Computed values

corundum (alumina), technetium on the aluminum site, charge-state-specific ground-state geometry
functional: DD-r2SCAN
remark: the supercell may bias an open shell's anisotropy; not checked against measurements
slope of the defect formation energy versus biaxial strain in the (001) plane (tensile positive) for charge state 0: -212 meV/%
lowest slope of formation energy vs. tensile strain among defect orientations, uniaxial stress along [100], charge 0: -82 meV/%
maximum ∂E_form/∂ε over orientations, uniaxial tension along [100] with lateral relaxation, charge state 0: -63 meV/%

alpha-quartz silica, complex of a lithium interstitial defect and aluminum on the silicon site, charge-state-specific ground-state geometry
functional: DD-r2SCAN
remark: the supercell may bias an open shell's anisotropy; not checked against measurements
∂E^f/∂ε_biax, (001) plane, tensile ε > 0, q = +1, EF = VBM: -66 meV/%
dE_f/dε for uniaxial stress ∥ [100] (ε > 0 in tension, q = +1, EF = E_VBM, min. over orientations): -39 meV/%
max ∂E_form/∂ε for [100] uniaxial stress, tension positive, maximum taken over orientations, charge state q = +1, εF = VBM: -8 meV/%